[r2SCAN+SOC] HfNbSi₂ (space group Pmc2₁) (remark: doubtful: it includes the strain energy of another functional's geometry): heat of formation = -0.72 eV atom⁻¹
[DFT-PBEsol] cinnabar-type CdTe, cell parameters taken from HgTe: Voigt–Reuss–Hill shear modulus = 17.34 GPa, VRH Young's modulus = 44.45 GPa, elastic stiffness coefficient c11 = 50.67 GPa, elastic stiffness coefficient c12 = 16.14 GPa, elastic stiffness coefficient c13 = 28.86 GPa, elastic stiffness coefficient c33 = 66.30 GPa; vs measured: unstrained CdTe (F-43m): shear modulus = 13.9 GPa (polycrystal), Young's modulus = 37.3 GPa
[PBEsol+D3(BJ)] CsSrCl3 (space group Cmcm), -0.75% biaxial strain in the (100) plane (remark: doubtful: it relaxed to a cell whose proportions differ from the given one's by over 8%): V/N = 29.9 A^3/atom
[DFT-PBEsol] ordered Hf₀.₅Ti₀.₅Si₂ (space group Amm2), uniaxially strained by -1.2% along [100]: mean density of states in a window of roughly ±0.2 eV centred on EF = 0.233 states/eV per atom, elastic strain energy = 1.829 meV/atom, σ (uniaxial, tension positive) = -3.027 GPa
[PET-OMAD-S (machine-learned potential)] Cd₂Bi (space group P6/mmm): heat of formation = 0.10 eV atom⁻¹
[DFT-PBE] ScYN₂ (space group P4/mmm): heat of formation = -1.74 eV atom⁻¹
[PET-MAD-S 1.6 (machine-learned potential)] MgIrAs₂ (space group R3m), at a pressure of 4.5 GPa: V/N = 22.1 A^3/atom
[DFT-PBE] Sc2SeTe2 (space group P-6m2): unit-cell parameter a = 4.362 angstrom, lattice parameter c = 9.364 angstrom, mass per unit volume = 4.563 g cm⁻³, average nearest-neighbour interatomic distance = 2.805 angstrom, shortest Sc nearest-neighbour distance = 2.519 angstrom, distance from scandium to the furthest atom in its first coordination sphere = 3.044 angstrom
[DFT-r2SCAN] CsNaMnO₃ (space group Cmcm): maximum site-projected spin moment = 2.730 Bohr magnetons
[SevenNet-0 (machine-learned potential)] Hf₂ZrCN₂ (space group C2), +2.4% biaxial strain parallel to (001), zero out-of-plane strain: elastic strain energy = 22.69 meV/atom, average in-plane stress (σxx + σyy)/2 (tensile > 0) = 11.82 GPa
[DFT-PBE] InGaPSb (space group R3m), applied [0001]–[1-100] shear of +2.25%: average nearest-neighbour interatomic distance = 2.592 angstrom, shortest P nearest-neighbour distance = 2.554 angstrom, distance from phosphorus to the furthest atom in its first coordination sphere = 2.569 angstrom
[DFT-r2SCAN] FeB-type TiSi (space group Pnma), uniaxially strained by +1% along [001]: V/N = 14.8 A^3/atom
[AM05] ordered Hf₀.₅Zr₀.₅Se₂ (space group Cmmm), at a pressure of 4 GPa: calculated band gap Eg = 0.00 eV
[HSE06@PBE] GaB₅N₆ (space group P-62m), biaxially strained by -1.6% in the (11-20) plane: calculated band gap Eg = 5.20 eV
[DFT (LDA)] Pb3Ta3C4Ge2 (space group P3m1): mean density of states in a window of roughly ±0.4 eV centred on EF = 0.449 states/eV per atom
[MACE-MPA-0 (machine-learned potential)] NbSe2, sheet, +1.5% uniaxial strain in its plane, at right angles to a shortest lattice vector: lowest optical-branch frequency at the BZ center (negative for an imaginary mode) = 110.4 1/cm